| crystal | space group | case | theory | remark | result |
|---|---|---|---|---|---|
| ZnC4N6 | Pnma | - | r2SCAN+rVV10 and r2SCAN | - | frequency of the most intense IR-active phonon 2267 cm⁻¹; band strength A of the most intense IR absorption 3921 km/mol; total intensity of the IR-active modes 9329 km/mol; wavenumber of the highest-lying longitudinal polar phonon 2369 cm⁻¹ |
| ZnGaSnSb3 | Imm2 | - | r2SCAN + spin-orbit coupling | The undoped crystal's own electrons and holes change the coefficient by 10 μV/K or more up to 10¹⁹ per cm³ at 300 K, up to 10²⁰ at 600 K and up to 10²⁰ at 900 K, and the second set's often at heavier doping and lower temperature too. Those values, of which some even have their sign reversed, hang on the gap, and on giving electrons and holes the same relaxation time. r2SCAN can close a real gap | undoped electrical conductivity over relaxation time along the c axis at 300 K 0.81 ×10¹⁸ per Ω m s; undoped electrical conductivity over relaxation time along the c axis at 600 K 2.9 ×10¹⁸ per Ω m s; undoped electrical conductivity over relaxation time along the c axis at 900 K 6.0 ×10¹⁸ per Ω m s |
| monoclinic CaGa4O7 | #15 | hole transport | HSE06 + spin-orbit coupling | - | Seebeck coefficient α for a doping density of 1e+18/cm³ at 900 K 738 uV/K; Seebeck coefficient α for a doping density of 1e+19/cm³ at 900 K 540 uV/K; Seebeck coefficient α for a doping density of 1e+20/cm³ at 900 K 340 uV/K; Seebeck coefficient α for a doping density of 1e+21/cm³ at 900 K 134 uV/K |
| cubic Cu2MoO4 | #227 | - | r2SCAN + spin-orbit coupling | The undoped crystal's own electrons and holes change the coefficient by 10 μV/K or more up to 10¹⁸ per cm³ at 600 K and up to 10²⁰ at 900 K, and the second set's often at heavier doping and lower temperature too. Those values, of which some even have their sign reversed, hang on the gap, and on giving electrons and holes the same relaxation time. r2SCAN usually makes a gap too narrow. HSE06 gives these bands a gap of 1.94 eV | intrinsic carrier concentration at 600 K 9e+16 per cm³; intrinsic carrier concentration at 900 K 5.2e+18 per cm³ |
| monoclinic Pb5Zr4TiO15 | #8 | - | r2SCAN meta-GGA | signs depend on the cell's orientation | linear electro-optic coefficient r62 2.05 pm/V; linear electro-optic coefficient r13 1.55 pm/V; linear electro-optic coefficient r21 1.01 pm/V; linear electro-optic coefficient r51 0.67 pm/V |
| hexagonal GaTe | P63/mmc | - | r2SCAN+rVV10 | - | root-mean-square displacement of gallium along the c axis at 298 K 0.131 Å; u_rms,⊥c(Ga, 298 K) 0.125 Å; root-mean-square displacement of tellurium along the c axis at 298 K 0.136 Å; u_rms,⊥c(Te, 298 K) 0.115 Å |
| monoclinic CsCrCl3 | #15 | 300 K | r2SCAN+U+rVV10 | - | lattice thermal conductivity along the a axis 0.65 W/(m·K); lattice thermal conductivity along the b axis 0.58 W/(m·K); κ_lat (c axis) 1.2 W/(m·K) |
| monoclinic Mg2HgSe3 | #9 | electron carriers | HSE06 + spin-orbit coupling | - | Seebeck coefficient α for a doping density of 1e+18/cm³ at 900 K -422 uV/K; Seebeck coefficient α for a doping density of 1e+19/cm³ at 900 K -231 uV/K; Seebeck coefficient α for a doping density of 1e+20/cm³ at 900 K -84 uV/K |
| tetragonal MgHg4Te5 | #119 | electron carriers | r2SCAN + spin-orbit coupling | The undoped crystal's own electrons and holes change the coefficient by 10 μV/K or more up to 10¹⁸ per cm³ at 300 K, up to 10¹⁸ at 600 K and up to 10¹⁹ at 900 K, and the second set's often at heavier doping and lower temperature too. Those values hang on the gap, and on giving electrons and holes the same relaxation time. r2SCAN usually makes a gap too narrow. HSE06 gives these bands a gap of 0.22 eV | peak relaxation-time-normalized power factor at 300 K 0.52 ×10¹⁰ W/(m K² s); peak relaxation-time-normalized power factor at 600 K 1.9 ×10¹⁰ W/(m K² s); peak relaxation-time-normalized power factor at 900 K 3.6 ×10¹⁰ W/(m K² s) |
| MgZn2CrN4 | Pmn21 | - | r2SCAN meta-GGA | - | maximum thickness-shear electromechanical coupling coefficient k² 3.7 %; highest transverse thin-film piezoelectric coefficient e_31,f 0.94 C/m²; (e_31,f²/ε)_max 5.9 GPa |
| hexagonal Pm2O3 | - | electron carriers | r2SCAN + spin-orbit coupling | - | Seebeck coefficient α for a doping density of 1e+18/cm³ at 300 K -520 uV/K; Seebeck coefficient α for a doping density of 1e+19/cm³ at 300 K -324 uV/K; Seebeck coefficient α for a doping density of 1e+20/cm³ at 300 K -144 uV/K; Seebeck coefficient α for a doping density of 1e+21/cm³ at 300 K -43 uV/K |
| scheelite LiLuF4 | - | - | r2SCAN meta-GGA | - | average volume per atom 11.4 Å³/atom |